{"compound": "Mg14ZnVO16", "space_group": "P4/mmm", "method": "r²SCAN+U", "magnetization M [μB/atom]": 0.00}
{"compound": "monoclinic K5BaZrAs4", "space_group": "Cc, monoclinic", "method": "r²SCAN+rVV10", "magnetization M [μB/atom]": 0.09}